{"formula": "amorphous SiOCN (hydrogen content 11 at.%, cell composition Si₄₀O₄₀N₁₈C₁₀H₁₄)", "case": "reaction Si-N + CH3OH → Si-OCH3 + H-N of one molecule with one Si-N bond, reactant complex, 1.72 Å bond chosen as representative, attacked site SiO_2N_2, leaving N bound to 3 Si at 122° and 127° to the reacting bond", "xc": "r2SCAN+rVV10", "remark": "the glass is a bond-switching model", "Si–N distance (attacked atom to leaving atom) [Å]": 1.73, "Si–O_mol distance at the attacked Si [Å]": 4.31, "interatomic distance between the reacting molecule's O and the migrating H [Å]": 0.97, "N(leaving)–H(transferred) distance [Å]": 3.50}
{"formula": "amorphous Si₂N₂O network", "case": "reaction Si-N + HCl → Si-Cl + H-N of one molecule with one Si-N bond, at one 1.87 Å bond picked for a low product, with the attacked Si bonded to 1 O and 3 N, and the leaving N to 3 Si at angles of 89° and 153° to the bond, with the molecule beside it, before it reacts", "xc": "r2SCAN+rVV10", "remark": "a learned potential made the glass", "Si–N distance (attacked atom to leaving atom) [Å]": 1.88, "Si–Cl_mol distance at the attacked Si [Å]": 3.72, "interatomic distance between the reacting molecule's Cl and the migrating H [Å]": 1.29, "N(leaving)–H(transferred) distance [Å]": 3.75}